First-principles data

compound; case; theory; remark; thermochemical threshold energy at 0 K [eV]
gas-phase dissociative electron attachment e⁻ + Si(OMe)3 → Si(OMe)2 + OCH3⁻; -; r2SCAN-D4//ωB97X-D3(BJ); not checked against measurements; 1.50
the gas-phase dissociative ionization e⁻ + C2F3Cl → C2F3⁺ + Cl + 2 e⁻; parent molecule: chlorotrifluoroethylene; CCSD(T)//ωB97X-D3(BJ); a ground state's spin is unsure; 14.23
the gas-phase dissociative ionization e⁻ + NiOF → NiO⁺ + F + 2 e⁻; -; B2GP-PLYP-D3(BJ)//ωB97X-D3(BJ); not checked against measurements; 13.96
electron ionization of gaseous BCl(OH2) with neutral loss of BCl to leave H2O⁺ and 2 free electrons; -; CCSD(T)//ωB97X-D3(BJ); not checked against measurements; 12.63
SiHFBr + I⁺ + 2e⁻ channel in the electron ionization of gas-phase SiHFBrI; -; B2GP-PLYP-D3(BJ)//ωB97X-D3(BJ); not checked against measurements; 13.45
gas-phase dissociative electron attachment e⁻ + Si(NMe2)(OH) → Si(OH) + NMe2⁻; -; CCSD(T)//ωB97X-D3(BJ); not checked against measurements; 3.55
the gas-phase dissociative electron attachment e⁻ + GeCl3(NEtMe) → GeCl3 + NEtMe⁻; -; B2GP-PLYP-D3(BJ)//ωB97X-D3(BJ); not checked against measurements; 2.57
gas-phase dissociative electron attachment e⁻ + Ta(NtBu)(NMe2)2 → Ta(NMe2)2 + NtBu⁻; -; PBE0-D3(BJ)//ωB97X-D3(BJ); not checked against measurements; 5.70